Calculated properties

BH2N(C(CH3)(NCH3))(CH3)* on Co(0001)
functional: optB88-vdW//rev-vdW-DF2
remark: the same calculation in rev-vdW-DF2 missed its lab check on binding energies; a lower, chelated state may have been missed
adsorption free energy in the harmonic approximation at 400 °C and 10 Pa: -0.20 eV